RPBE ΔSCF on r²SCAN+rVV10 geometries run on bare Cu(111), C atom (bonded to N and 3 C) of intact adsorbed tBuNH2, coverage 1.14 per nm² (remark: its lab check passed, but had no case like this; the hole is probably overscreened in this small cell) finished: C 1s BE (vs. EF, one-point calibration to experiment) = 286.55 eV
ωB97M-V//ωB97X-D3(BJ) run on oxidative addition reaction Rh(CH2CHCH2)(CO) + CH3OH → RhH(CH2CHCH2)(CH3O)(CO) in the gas phase (remark: this method missed its lab check on transition metals' reaction enthalpies) finished: enthalpy change from reactants to products at 298 K = 8.1 kJ mol⁻¹, reaction free energy ΔG at 100 °C and 1 bar = 70.8 kJ mol⁻¹, reaction free energy ΔG at 200 °C and 1 bar = 87.8 kJ mol⁻¹, reaction free energy ΔG at 300 °C and 1 bar = 104.5 kJ mol⁻¹, reaction free energy ΔG at 400 °C and 1 bar = 121.1 kJ mol⁻¹
PBE0-D3(BJ)//ωB97X-D3(BJ) run on the gas-phase protolysis MoHCp(CO)3 + N2H4 → MoH(NH2NH)(CO)3 + CpH (remark: the same calculation in ωB97M-V missed its lab check on activation energies; the saddle lies below the separated products) finished: ΔH‡(298 K) relative to separated reactants on the singlet surface = 113.4 kJ mol⁻¹
r²SCAN on HSE06 geometries run on sapphire (alumina), rhodium in an interstitial position, charge +2, spin 1/2, about Ci symmetry, nucleus: Al with 6 O at 1.80 to 2.09 Å and 1 Rh at 2.27 Å, 2.27 Å from the atom with the most spin, mean of 2 alike (remark: the isotropic part lacks core polarization) finished: ²⁷Al isotropic hyperfine coupling constant = -9.43 MHz, ²⁷Al anisotropic hyperfine constant b (A∥ = a + 2b) = 0.81 MHz
LAK on r²SCAN geometries run on anatase TiO2 (I41/amd) with Sb/(Sb+Ti) = 3.12% (9.1×10²⁰ cm⁻³), neutral dopants in a periodic supercell, undoped r2SCAN lattice parameters, without SOC (remark: the same calculation in HSE06 missed its lab check) finished: rigid-band conductivity effective mass of the pure host at the same free-electron density = 0.905 mₑ, unscreened ħω_p (undoped host, rigid bands, same electron concentration) = 1.18 eV
PBEsol on r²SCAN+rVV10 geometries run on MFM capacitor at 0 V (ferroelectric: Pca21 Hf0.5Zr0.5O2 (111), both electrodes: Pt (111)), 6 cation planes thick, ordered alloy, fcc Pt strained to fit the film, abrupt single-domain model, polarization counted from cubic fluorite, with 1/2 O added and 1/2 H added for each outermost cation at its top interface, polarized away from the top interface (remark: the same calculation in HSE06 missed its lab check; an electrode reconstructed) finished: φBn at the interface where P points from the electrode into the film = 2.58 eV, Schottky barrier for electrons ΦBn (P toward the contact) = 2.08 eV, hole barrier height for polarization directed away from the interface = 1.44 eV, hole SBH at the interface on the head side of the polarization vector = 1.94 eV
PBEsol ΔSCF on r²SCAN geometries run on m-zirconia, pair made of scandium substituting for zirconium and a vacant oxygen site, charge -1, on the O site with 4 Zr at 2.15 to 2.27 Å, atom: O with 2 Zr at 2.03 to 2.12 Å and 1 Sc at 2.05 Å, 2.0 Å from the defect (remark: such values missed their lab check) finished: O 1s core-level shift relative to the same site in the perfect crystal = -0.44 eV, ΔEB(O 1s) relative to the perfect-crystal O site average = -0.66 eV
DD-PBE0 on HSE06 geometries run on zinc blende Si0.5Ge0.5 (space group F-43m, #216), pair made of gallium substituting for silicon and hydrogen in an interstitial position, an ordered alloy, charge -1, spin 1/2, about Cs symmetry, nucleus: Si with 4 Ge at 2.39 to 2.40 Å, 8.23 Å from the atom with the most spin, mean of 2 alike (remark: this charge is never the stable one; probably depends on the cell's size) finished: Voronoi atomic spin population ρ = 0.015 electrons
RPBE//r²SCAN+rVV10 run on W(110) whose terrace holds 0.9 I atoms per nm², etch step *W + *I → WI(g) (the W is an adatom, and takes I from the terrace), 1.13 nm^2 surface supercell (remark: not checked against measurements; a higher saddle may lie on the way; the open-shell product is less sure; the saddle may be that of another motion) finished: overall barrier height with desorption, max(Ej − Ei) for state j after state i = 6.42 eV
LC-ωPBE run on Si dangling bond (three O back bonds) near the SiO2/Si(001) interface (model 2), 2.6 Å into the amorphous SiO2 from interface 1, total charge 0, reaction: Si• + HF → Si-F + H (remark: one path at one site in one model; may include a change elsewhere in the stack; not checked against measurements) finished: reaction energy from isolated reactants to isolated products = -1.11 eV
harmonic transition-state theory on r²SCAN+rVV10//rev-vdW-DF2 run on surface reaction CH2CH2I_ads → C2H4_ads + I_ads on single-crystal Co(0001) (remark: the same calculation in rev-vdW-DF2 missed its lab check on barriers; no saddle, as the path falls straight to the products; a reactant or product has no intact minimum) finished: log10(k_rev/s⁻¹) at 300 °C, per site at unit coverages = -7.4
HSE06 (partly with r²SCAN force constants) + T-matrix run on 4H-silicon carbide, sodium substituting for silicon, 4H phase, k-type Si position, uncharged defect, 3 unpaired e⁻ (remark: not checked against measurements; leaves out scattering by the defect's spin or reorientation; the change in the bonds probably reaches beyond the atoms calculated; from a small supercell, whose images affect the defect strongly) finished: minimum resonant phonon-scattering frequency, sharp or broad, from the phase shifts δ(ω) = 5.0 THz
DD-RSH-CAM run on rhombohedral LaAlO3 (space group R-3c), N on O's site (remark: this method missed its lab check on levels) finished: emission FWHM at 300 K for electron capture in charge state 0 = 0.69 eV
rev-vdW-DF2 run on bare Ru(0001), band of the antisymmetric deformation of CH3 bonded to three Ru (6 modes per cell) at the reacting site after the step AlMe2* → AlMe* + Me* (earlier: AlMe3 monomer dissociates at its bond to Me), 1.0 nm² cell (remark: not checked against measurements; one Me had left the Al atom beforehand, which the equation doesn't show; the product may have lower forms) finished: IIR per cell (E ⊥ surface) = 0.3 km/mol
r²SCAN+rVV10 run on monoclinic (P21/c) ZrO2 with La on 9.38% of the cation sites and V on 9.38% of the cation sites, stress-free, one quasi-random Zr26La3V3O64 cell (remark: not checked against measurements) finished: VRH bulk modulus = 145 GPa, Hill shear modulus, GH = 63 GPa
harmonic transition-state theory on rev-vdW-DF2 run on dissociation of adsorbed CH3CH(CH3)OH into adsorbed CH3CH(CH3)O and H on (CH3)3CN-precovered Mo(110) (2.9 (CH3)3CN per nm²), cell cross-section 1.75 nm^2 (remark: this method missed its lab check on clean surfaces' barriers; may be too fast, as any rise to the separated fragments isn't counted) finished: 200 °C forward rate constant, log10(k/s⁻¹) = 11.7, 300 °C forward rate constant, log10(k/s⁻¹) = 11.8, 400 °C forward rate constant, log10(k/s⁻¹) = 11.8